We ran HISS on the Ag-Al compound AgAl<sub>4</sub> in No. 166 (-2.4% axial strain in the [1-100] direction) and found that its volume is 16.2 Å³/atom.
We ran DFT-LDA on WHfSi<sub>3</sub>C<sub>5</sub> in No. 156 and found that its density of states within about 0.2 eV of the Fermi level is 0.339 states/eV per atom.
We ran r2SCAN meta-GGA on the Co-Pt-In compound CoPt<sub>6</sub>In in No. 123 ((001) plane strained biaxially by +0.5%) (remark: not the ground state) and found that its net moment is 0.42 μB/atom.
When Ge<sub>3</sub>SSe<sub>5</sub> in No. 157 is calculated with DFT-LDA, the energy of formation is -0.18 eV/atom.
We ran GGA-PBEsol on HfTi2PdNi3P4 in Pm (+2% biaxial strain in the (001) plane) and found that its density of states within about 0.4 eV of the Fermi level is 0.398 states/eV per atom, its energy relative to the unstrained cell is 10.06 meV/atom and its mean in-plane stress, positive in tension is 5.574 GPa.
We ran rVV10 on C<sub>18</sub>H<sub>10</sub>I<sub>2</sub>N<sub>2</sub> in No. 14 (remark: without LO-TO splitting) and found that its top optical phonon is 3449 cm-1.
When La2Ag3Pd in Pmm2 is calculated with r2SCAN+rVV10, the density of states within about 0.2 eV of the Fermi level is 0.715 states/eV per atom.
We ran PBEsol+SOC on barium osmium bismuth oxide (Ba<sub>2</sub>OsBiO<sub>6</sub>) in No. 148 and found that its net moment is 0.26 μB/atom.